{"formula": "MgLaRu2Ge2", "sg": "P4mm", "case": "nickel replacing ruthenium (NiRu), 1 in every 8 substituted", "xc": "PET-OMat-S (machine-learned potential)", "substitution energy [eV]": 0.22}
{"formula": "LaY4Al5", "sg": "P4/mmm", "case": "neutral Y-on-Al antisite (14-fold site), 40-atom cell", "xc": "PBEsol", "density of states within about 0.4 eV of the Fermi level [states/eV per atom]": 0.607}
{"formula": "Pt5Sn", "sg": "C2/m", "case": "(100) surface, t_film = 8.3 Å", "xc": "HISS", "density of states within about 0.2 eV of the Fermi level [states/eV per atom]": 0.612}
{"formula": "Al2BP2As", "sg": "P3m1", "xc": "PBEsol+D3(BJ)", "hole mass (harmonic mean over directions) [m_e]": 0.274}